Calculated properties

With r2SCAN, we obtain for YNiIrGe2 in I-4m2 a mean Bader charge (Y) of 1.75 e, a mean Bader charge (Ni) of -0.11 e, a mean Bader charge (Ir) of -1.15 e and a mean Bader charge (Ge) of -0.24 e.

Calculations on ScNiZnAl in F-43m with r2SCAN yield a mean Bader charge (Sc) of 1.45 e, a mean Bader charge (Ni) of -1.43 e, a mean Bader charge (Zn) of -0.91 e and a mean Bader charge (Al) of 0.89 e.

Calculations on monoclinic Cl₄K₂RbTl in P2/m with r²SCAN+rVV10 yield a mean Bader charge (Rb) of 0.85 e, a mean Bader charge (K) of 0.85 e, a mean Bader charge (Tl) of 0.72 e and a mean Bader charge (Cl) of -0.82 e.

Calculations on hexagonal N₃RhSr₃ in P6₃/m with r2SCAN yield a mean Bader charge (Sr) of 1.40 e, a mean Bader charge (Rh) of 0.34 e and a mean Bader charge (N) of -1.51 e.

With r2SCAN, we obtain for HfZrC2 in P4/mmm a mean Bader charge (Hf) of 2.06 e, a mean Bader charge (Zr) of 2.01 e and a mean Bader charge (C) of -2.03 e.

With r2SCAN, we obtain for tetragonal HfPd₉Sb₂ in P4/mmm a mean Bader charge (Hf) of 1.86 e, a mean Bader charge (Pd) of -0.33 e and a mean Bader charge (Sb) of 0.57 e.

Calculations on hexagonal AcAl₂ in P6/mmm with r2SCAN yield a mean Bader charge (Ac) of 1.53 e and a mean Bader charge (Al) of -0.77 e.

With r2SCAN, we obtain for tetragonal CoGa₅Ir₄ in P4/mmm a mean Bader charge (Co) of -0.21 e, a mean Bader charge (Ir) of -0.91 e and a mean Bader charge (Ga) of 0.77 e.

Calculations on tetragonal Ba₂Se₄Zr in I4/mmm with r²SCAN+rVV10 yield a mean Bader charge (Ba) of 1.50 e, a mean Bader charge (Zr) of 2.05 e and a mean Bader charge (Se) of -1.26 e.

Calculations on orthorhombic Ge₄MgY₄ in Pnma with r2SCAN yield a mean Bader charge (Y) of 1.57 e, a mean Bader charge (Mg) of 1.50 e and a mean Bader charge (Ge) of -1.94 e.

With r2SCAN, we obtain for orthorhombic LiNb₄O₆ in Pmmm a mean Bader charge (Li) of 0.91 e, a mean Bader charge (Nb) of 1.70 e and a mean Bader charge (O) of -1.29 e.

Calculations on orthorhombic AtFr₃O₄ in Imm2 with r²SCAN+rVV10 yield a mean Bader charge (Fr) of 0.85 e, a mean Bader charge (O) of -1.24 e and a mean Bader charge (At) of 2.40 e.